- Hf2Zn [I4/mmm], (100) surface: r2SCAN+rVV10 electron work function 3.75 eV
- tetragonal LaTh [P4/mmm]: phonons alone in PBEsol, at 300 K electronic mean free path ℓ at T = 300 K 2.0 nm
- orthorhombic La₃FeO₆ [Cmc2₁]: Boltzmann equation in r2SCAN+U wave-like tunneling fraction of the lattice thermal conductivity at 300 K from the Boltzmann transport equation with r2SCAN+U 12.10 %, average phonon linewidth-to-frequency ratio at 300 K from the Boltzmann transport equation with r2SCAN+U 2.59 %
- monoclinic CaGeSe₂ [Pm]: r2SCAN's bands fitted to HSE06's (with spin-orbit coupling) bandgap of the input band structure (HSE06 with SOC) 1.05 eV
- tetragonal Zn₂SiTe₄ [I-42m]: AMSET without the carriers' screening of phonons (r2SCAN's bands fitted to HSE06's, with spin-orbit coupling) electron mobility at 600 K (AMSET) 25 cm² V⁻¹ s⁻¹, (S²σ)_max (n-type, T = 600 K, AMSET) 7.3 μW/(cm K²), Seebeck coefficient calculated with AMSET at 600 K and an electron concentration of 10¹⁹ cm⁻³ -334 uV/K, maximum n-type thermoelectric figure of merit at 600 K for an assumed κL 0.33, AMSET-calculated n-type mobility at 600 K along the axis with the second-highest mobility 24 cm² V⁻¹ s⁻¹, polar optical phonon scattering rate of electrons in the pure crystal at 600 K 100.8 per ps
- Hf2ZrZnN [Cmcm]: the Boltzmann equation for a metal (r2SCAN, scaled by Ziman's formula, with PBEsol's spin-orbit correction) Ziman resistivity ρe-ph at T = 77 K (r²SCAN plus SOC correction, if any) 7.61 uOhm cm
- orthorhombic Y₃Ru₂Ga₉ [Immm]: r2SCAN meta-GGA V/N 17.6 A^3/atom
- orthorhombic ScHf₂Sb [Cmcm]: r2SCAN meta-GGA net magnetization 0.00 μ_B/atom